{"compound": "surface of dried amorphous SiO2, with exposed Si atoms under strain and 1.4 free OH per square nanometre", "system": "B atom (bonded to 3 Cl, and to O of the surface) of intact adsorbed BCl3, surface coverage 0.69 nm⁻²", "method": "r2SCAN+rVV10", "remark": "one small patch, and a learned potential made the glass; the surface is metastable, as it has a lower form; at best metastable, as a reacted form is lower", "minimum bond distance r_min(B–Cl) [angstrom]": 1.81, "length of the longest boron–chlorine bond [angstrom]": 1.83, "r(B_ads–O_surf) [angstrom]": 1.63, "height along the surface normal, measured from the adsorbate-free slab's topmost heavy atom [angstrom]": 0.1}
{"compound": "clean α-Al2O3(0001)", "system": "B atom (in BCl2; bonded to 2 Cl, and to 2 O of the surface) of reacted BCl3 (split into BCl2 (on Al and O) and Cl (on Al)), surface coverage 0.73 nm⁻²", "method": "r2SCAN+rVV10", "remark": "other products may be lower", "minimum bond distance r_min(B–Cl) [angstrom]": 1.97, "length of the longest boron–chlorine bond [angstrom]": 2.03, "shortest B–O_surf bond distance [angstrom]": 1.40, "maximum bond length r_max(B–O_surf) [angstrom]": 1.46, "height along the surface normal, measured from the adsorbate-free slab's topmost heavy atom [angstrom]": 1.2}
{"compound": "Mo(110), with half a layer of O in threefold hollows (2×1)", "system": "B atom (in BCl2; bonded to 2 Cl, and to O of the surface) of reacted BCl3 (split into BCl2 (on Mo and O) and Cl (on Mo)), coverage 0.89 per nm²", "method": "r2SCAN+rVV10", "remark": "other products may be lower", "minimum bond distance r_min(B–Cl) [angstrom]": 1.73, "length of the longest boron–chlorine bond [angstrom]": 1.83, "r(B_ads–O_surf) [angstrom]": 1.32, "height along the surface normal, measured from the adsorbate-free slab's topmost heavy atom [angstrom]": 1.6}
{"compound": "clean (111) surface of copper", "system": "B atom (bonded to 2 Cl, and to 2 Cu of the surface) of intact adsorbed BCl2, surface coverage 1.14 nm⁻²", "method": "r2SCAN+rVV10", "minimum bond distance r_min(B–Cl) [angstrom]": 1.80, "length of the longest boron–chlorine bond [angstrom]": 1.81, "shortest B–Cu_surf bond distance [angstrom]": 2.09, "maximum bond length r_max(B–Cu_surf) [angstrom]": 2.10, "height along the surface normal, measured from the adsorbate-free slab's topmost heavy atom [angstrom]": 1.7}